Computed values

- hydroxylated α-Al2O3(0001), with 15.3 bridging OH per nm², band of the C-C stretch of CH bonded to two C (mixed with the antisymmetric deformation of CH3 bonded to C; bend of CH bonded to two C; the lower in wavenumber of 2 such; one mode per cell) at the reacting site after the step O-H* + Hf(MeCp)2Me(OMe) → O-Hf(MeCp)2(OMe)* + CH4, 1.4 nm² cell: r2SCAN+rVV10 (remark: the product may have lower forms) mean internuclear distance r of the bonds taking part in the stretch 1.393 Å, longitudinal Cartesian force constant between the bonded atoms 32.8 eV/Å², fraction of the band's vibrational character from the assigned motion 40 %
- amorphous SiO2 with 4.1 Si-CH3 per nm², band of the antisymmetric Si-C stretch of CH3 bonded to Si (mixed with the rock of CH3 bonded to Si; motion of the slab's own bonds; one mode per cell), 1.5 nm² supercell: PBEsol (remark: one small patch, and a learned potential made the glass) mean internuclear distance r of the bonds taking part in the stretch 1.850 Å
- β-Si3N4(0001) (OH: 6.0 nm⁻², NH: 6.0 nm⁻²), band of the Si-O stretch of O bonded to Hf and Si (mixed with the Hf-O stretch of O bonded to Hf and Si; one mode per cell) at the reacting site after the step O-H* + HfCl4 → O-HfCl3* + HCl, 1.5 nm² supercell: r2SCAN+rVV10 (remark: the product may have lower forms) mean internuclear distance r of the bonds taking part in the stretch 1.637 Å, longitudinal Cartesian force constant between the bonded atoms 20.9 eV/Å², fraction of the band's vibrational character from the assigned motion 63 %
- amorphous InGaZnO4 with 6.9 OH per nm², band of the O-H stretch of hydrogen-bonded OH bonded to Ga and Hf (one mode per cell) at the reacting site after the step O-HfCl3* + H2O → O-HfCl2(OH)* + HCl (earlier: HfCl4 binds at O-H and loses Cl as HCl), 1.2 nm² cell: rev-vdW-DF2 (remark: one small patch, and a learned potential made the glass; other bonds also changed, which the equation doesn't show; the product may have lower forms) mean internuclear distance r of the bonds taking part in the stretch 0.986 Å
- p(2×2)-O on Ir(111) at a quarter monolayer in fcc hollows, band of the Ru-O stretch of O bonded to two Ir and Ru (one mode per cell) at the reacting site after the step RuCp2 → Ru(C5H5)* + C5H5*, 1.0 nm² supercell: PBEsol (remark: the product may have lower forms) mean internuclear distance r of the bonds taking part in the stretch 1.977 Å
- Ru(0001) surface with a (2×2) overlayer of O in hcp hollows at 0.25 ML coverage, band of the antisymmetric C-H stretch of CH3 bonded to N (the lower in wavenumber of 2 such; 2 modes per cell) at the reacting site after the step SiMe3(NMe2) → SiMe3* + NMe2*, 1.0 nm² supercell: r2SCAN+rVV10 (remark: the product may have lower forms) mean internuclear distance r of the bonds taking part in the stretch 1.098 Å, longitudinal Cartesian force constant between the bonded atoms 28.6 eV/Å²
- Si(001)-2×1 surface without adsorbates, band of the symmetric Ge-H stretch of GeH2 bonded to two Ge (one mode per cell) at the reacting site after the step Ge2H6(g) → Ge2H5* + H* (at the two atoms of one dimer (bare Ge and bare Ge)), 2.4 nm² supercell: r2SCAN+rVV10 (remark: the product may have lower forms) mean internuclear distance r of the bonds taking part in the stretch 1.534 Å, longitudinal Cartesian force constant between the bonded atoms 15.5 eV/Å²
- hydroxylated (-111)-oriented monoclinic HfO2 surface with 2.3 × 10¹⁴ terminal and 2.3 × 10¹⁴ bridging OH per cm², band of the O-H stretch of OH bonded to Hf (one mode per cell) at the reacting site before the step O-H* + InMe3 → O-InMe2* + CH4, 1.3 nm² supercell: rev-vdW-DF2 mean internuclear distance r of the bonds taking part in the stretch 0.972 Å
- clean Mo(110), band of the antisymmetric C-H stretch of CH3 bonded to In (2 modes per cell) at the reacting site after the step InMe3 → InMe2* + Me*, 1.1 nm² supercell: rev-vdW-DF2 (remark: the product may have lower forms) mean internuclear distance r of the bonds taking part in the stretch 1.099 Å
- clean Rh(111), band of the Rh-O stretch of O bonded to Mo and Rh (2 modes per cell) at the reacting site before the step MoO2Cl* → MoO2* + Cl* (earlier: MoO2Cl2 dissociates at its bond to Cl), 1.0 nm² supercell: rev-vdW-DF2 mean internuclear distance r of the bonds taking part in the stretch 2.115 Å